CaPdPtIn2 in P4/nmm / r²SCAN / plasma frequency: 4.23 eV / rms Fermi velocity: 5.75 ×10⁵ m/s / resistivity times mean free path: 17.3 ×10⁻¹⁶ Ω m² / lowest plasma frequency: 3.70 eV / highest plasma frequency: 4.47 eV / resistivity times mean free path along best axis: 15.0 ×10⁻¹⁶ Ω m²
strontium yttrium rhodium oxide (Sr2YRhO6) in P2_1/c, no. 14 / r²SCAN / field gradient Vzz (Sr): -4.13 ×10²¹ V/m² / field gradient's asymmetry (Sr): 0.59 / quadrupole coupling size (Sr): 30.4 MHz / highest NQR line (Sr): 4.93 MHz / field gradient Vzz (Y): 0.80 ×10²¹ V/m² / field gradient's asymmetry (Y): 0.90
ScHfCu2Al4 in Amm2 / r²SCAN / states at the Fermi level per eV per atom of its element (Sc 3d): 1.03 / states at the Fermi level per eV per atom of its element (Hf 5d): 1.15 / states at the Fermi level per eV per atom of its element (Cu 3d): 0.13 / states at the Fermi level per eV per atom of its element (Al 3p): 0.26
rubidium mercury iron chloride (RbHgFe2Cl8) in C2/m, no. 12 / r²SCAN+U+rVV10 / electron mass (at 5° from [101]): 0.63 m_e / electron mass (along b): 0.67 m_e / electron mass (at 21° from [10−1]): 0.90 m_e
MgInSn2 intermetallic in Cmcm, no. 63 / r²SCAN / resistivity times mean free path along worst axis: 15.8 ×10⁻¹⁶ Ω m²
Ti3W in P21/m / r²SCAN / mean interband ε2 from 800 to 2500 nm: 44
BaIrB in Cmce / r²SCAN / mean Bader charge (Ba): 1.26 e / mean Bader charge (Ir): -1.16 e / mean Bader charge (B): -0.10 e
(NH4)2SnF6 in P-3m1, 119Sn Mössbauer spectrum / r²SCAN+rVV10 / isomer shift against CaSnO3 or SnO2 (Sn): -0.25 mm/s / quadrupole splitting (Sn): -0.15 mm/s / field gradient Vzz (Sn): 1.81 ×10²¹ V/m² / field gradient's asymmetry (Sn): 0.00
TcI2F2 in Immm, no. 71 / r²SCAN+rVV10 / electron mass (along a): 0.72 m_e / electron mass (along c): 4.1 m_e / electron mass (along b): 13 m_e
zirconium nickel germanide (Zr2NiGe2) in C2/m, no. 12 / r²SCAN / volume: 16.9 Å³ per atom
FeNi2Ir intermetallic in Pmmn, no. 59 / r²SCAN / states at Fermi level with spin-orbit coupling: 0.42 per eV per atom / cohesive energy with spin-orbit coupling: 5.13 eV/atom
rubidium barium cadmium selenide (Rb2BaCd2Se4) in C2/m, no. 12 / r²SCAN+rVV10 / mean Bader basin volume (Rb): 30.1 Å³ / mean Bader basin volume (Ba): 27.0 Å³ / mean Bader basin volume (Cd): 21.4 Å³ / mean Bader basin volume (Se): 40.4 Å³
C32H28Cl2CuN4O2 in P-1 / r²SCAN+rVV10 / mean electron mass: 9.80 electron masses
La2Rh3IrGa4 intermetallic in P-4m2, no. 115 / r²SCAN / unscreened plasma energy of free electrons: 3.72 eV / least unscreened plasma energy over polarisations: 2.78 eV / lowest plasmon: 13.43 eV / sunlight absorbed by an opaque piece: 40 % / daylight through a 10 nm film: 22 % / width of hyperbolic range: 0.00 eV
scandium tin sulfide (Sc6SnS3) in P2_1/m, no. 11 / r²SCAN / theoretical band gap with spin-orbit coupling: 0.00 eV
lanthanum copper silver silicide (La2CuAgSi2) in P-6m2, no. 187 / r²SCAN / shear modulus: 44.5 GPa / Young's modulus: 113 GPa / Poisson ratio: 0.27 / density: 6.18 g/cm³ / hydrostatic bulk modulus: 81.6 GPa / universal anisotropy index: 0.31
Fe2PtI8 in C2/m, 57Fe Mössbauer spectrum / r²SCAN+rVV10 / isomer shift against α-iron (Fe): 0.31 mm/s / quadrupole splitting (Fe): 1.07 mm/s / field gradient Vzz (Fe): 5.67 ×10²¹ V/m² / field gradient's asymmetry (Fe): 0.94 / spin moment in atomic sphere (Fe): 3.66 μB
Sc4GeN2S in P-6m2, no. 187 / r²SCAN / plasma frequency: 3.50 eV / rms Fermi velocity: 4.89 ×10⁵ m/s / resistivity times mean free path: 20.2 ×10⁻¹⁶ Ω m² / lowest plasma frequency: 0.75 eV / highest plasma frequency: 4.25 eV / resistivity times mean free path along best axis: 13.7 ×10⁻¹⁶ Ω m²
BaPa2O6 in P-3m1 / r²SCAN / energy of formation: -3.79 eV per atom
cobalt aluminum chromium sulfide (CoAlCr4S8) in F-43m, no. 216 / r²SCAN / electrons per atom (filled shells, Co 3d): 7.6 / band centre from the valence band top (filled shells, Co 3d): -1.90 eV / electrons per atom (filled shells, Al 3p): 1.6 / electrons per atom (filled shells, Cr 3d): 4.7 / band centre from the valence band top (filled shells, Cr 3d): -2.97 eV / electrons per atom (filled shells, S 3p): 4.7
C12H9ClMnN8 in P-1, no. 2 / r²SCAN+rVV10 / largest spin moment within a sphere: 4.10 μB
potassium copper osmium bromide (KCu2OsBr8) in P-1, no. 2 / r²SCAN+rVV10 / mean electron mass: 1.90 electron masses
Y2AuGa3 intermetallic in Fmmm, no. 69 / r²SCAN / energy of formation: -0.82 eV per atom
rubidium indium titanium iodide (Rb2InTiI6) in P-1, no. 2 / r²SCAN+U+rVV10 / sizes of spin moments (with spin-orbit coupling, Ti): 0.99 μB
indium chromium chloride (In2CrCl4) in I4/mmm, no. 139 / r²SCAN+U+rVV10 / nearest neighbours (Cr–Cl): 2.42 Å / nearest neighbours (In–Cl): 3.11 Å
MgNbNi2 intermetallic in P4/mmm, no. 123 / r²SCAN / reflectance (450 nm): 49 % / reflectance (550 nm): 52 % / reflectance (633 nm): 60 % / reflectance (650 nm): 62 %
barium silver antimonide (Ba2Ag12Sb7) in P-3, no. 147 / r²SCAN / plasma frequency: 2.48 eV / rms Fermi velocity: 4.00 ×10⁵ m/s / resistivity times mean free path: 35.0 ×10⁻¹⁶ Ω m² / lowest plasma frequency: 2.45 eV / highest plasma frequency: 2.54 eV / resistivity times mean free path along best axis: 31.5 ×10⁻¹⁶ Ω m²
La2Ir4Ga3Ge in P-4m2 / r²SCAN / states at Fermi level with spin-orbit coupling: 0.52 per eV per atom
cesium rubidium lead chloride (Cs2RbPb2Cl7) in I4/mmm, no. 139 / r²SCAN+rVV10 / electrons per atom (filled shells, Pb 6p): 1.3 / electrons per atom (filled shells, Cl 3p): 5.6 / band centre from the valence band top (filled shells, Cl 3p): -2.60 eV
Gd2Co2Hg intermetallic in Cmmm, no. 65 / r²SCAN / nearest neighbours (Co–Co): 2.22 Å / nearest neighbours (Co–Hg): 2.89 Å / nearest neighbours (Gd–Co): 2.93 Å
LaIrCd intermetallic in Cmcm, no. 63 / r²SCAN / mean Bader basin volume (La): 21.3 Å³ / mean Bader basin volume (Ir): 24.4 Å³ / mean Bader basin volume (Cd): 26.6 Å³
Ba3Ag2Zn2 intermetallic in Immm, no. 71 / r²SCAN / interband ε2 (3 eV): 3.9 / interband ε2 (5 eV): 3.3